Simulation summary

With transition-state theory on rev-vdW-DF2//r2SCAN+rVV10, we obtain for the reaction [C2H3O2]* + HfCp(OMe)3 → OMe* + [C2H3O2]Hf(C5H5)(OMe)2* (HfCp(OMe)3 = (cyclopentadienyl)trimethoxohafnium) at a full inhibitor layer of acetic acid (bound by AcOH + OH* → C2H3O2* + H2O; 6.7 per nm²), less one molecule per cell, on amorphous HfO2 with 6.7 OH per nm² (1.19 nm² cell, gas at 10 Pa) (remark: not checked against measurements; a higher saddle may lie on the way; an unconfirmed saddle; one patch of a glass that a learned potential made; with estimated vibrations) a log10 of the site-normalized net reaction rate in s⁻¹ at 150 °C, with competing channels neglected of -15.4, a log10 of the site-normalized net reaction rate in s⁻¹ at 250 °C, with competing channels neglected of -13.9 and a log10 of the site-normalized net reaction rate in s⁻¹ at 350 °C, with competing channels neglected of -12.9.